Compound, Case, Method, Remark, "Segregation energy at the most stable site, relative to the most stable site in bulk W (negative = bound) [eV]"
B at the Σ7 (321)[-111] symmetric tilt grain boundary in bcc W, 1.06 solute atoms per nm², PBEsol, the same calculation in r2SCAN missed its lab check, -3.49